Computed values

Sr₇CaMn₅Ti₃O₂₄ (space group Cm)
functional: r2SCAN+U
volume: 11.3 Å³ per atom

InRhIrO6 (space group P-31c)
functional: DFT-r2SCAN
energy of formation: -1.07 eV per atom